DFT results

gas-phase bond cleavage in C2F5Br⁻ yielding C2F5 + Br⁻ (parent molecule: bromopentafluoroethane) was studied in ωB97M-V//ωB97X-D3(BJ) (remark: not checked against measurements), where its energy of dissociation at 0 K equals 0.66 eV.

Within ωB97M-V//ωB97X-D3(BJ), the gas-phase dissociation SbH2(SiMe3)⁻ → SbH(SiMe3)⁻ + H (remark: not checked against measurements; the ion is at best metastable) is found to have an energy of dissociation at 0 K of 0.72 eV.

the gas-phase dissociation Si(iBu)F2⁺ → Si(iBu)F + F⁺ was studied in ωB97M-V//ωB97X-D3(BJ) (remark: not checked against measurements), where its energy of dissociation at 0 K equals 15.56 eV.

the gas-phase dissociation AlMe(OMe)2⁺ → AlMe(OMe) + OCH3⁺ (rearranged) was studied in ωB97M-V//ωB97X-D3(BJ) (remark: not checked against measurements), where its energy of dissociation at 0 K equals 2.64 eV.

gas-phase bond cleavage in AlF2Cl⁻ yielding AlF2 + Cl⁻ was studied in ωB97M-V//ωB97X-D3(BJ) (remark: not checked against measurements), where its energy of dissociation at 0 K equals 2.45 eV.

Within ωB97M-V//ωB97X-D3(BJ), the dissociation of gaseous CF3CN⁻ into CF3⁻ and CN (parent molecule: trifluoroacetonitrile) (remark: not checked against measurements) is found to have an energy of dissociation at 0 K of 3.36 eV.

Within ωB97M-V//ωB97X-D3(BJ), the gas-phase dissociation GeCl3(OtBu)⁻ → GeCl2(OtBu)⁻ + Cl (remark: not checked against measurements) is found to have an energy of dissociation at 0 K of 1.96 eV.

Within ωB97M-V//ωB97X-D3(BJ), gas-phase bond cleavage in OsOF⁻ yielding OsO + F⁻ (remark: not checked against measurements; a ground state's spin is unsure; spin-contaminated; lacks the spin-orbit correction) is found to have an energy of dissociation at 0 K of 4.96 eV.

Within ωB97M-V//ωB97X-D3(BJ), the gas-phase dissociation SnH3(SiMe3)⁺ → SnH2(SiMe3)⁺ + H (remark: not checked against measurements) is found to have an energy of dissociation at 0 K of 1.50 eV.

Within ωB97M-V//ωB97X-D3(BJ), the gas-phase dissociation SiCl3(OMe)⁻ → SiCl2(OMe)⁻ + Cl (remark: not checked against measurements) is found to have an energy of dissociation at 0 K of 2.53 eV.

the gas-phase dissociation allyl⁺ → CH2=C=CH2 + H⁺ (parent molecule: allyl radical) was studied in ωB97M-V//ωB97X-D3(BJ) (remark: not checked against measurements), where its energy of dissociation at 0 K equals 7.82 eV.

Within ωB97M-V//ωB97X-D3(BJ), the gas-phase dissociation Ir(SiH3)⁺ (rearranged) → Ir⁺ + SiH3 (remark: not checked against measurements; a ground state's spin is unsure) is found to have an energy of dissociation at 0 K of 4.81 eV.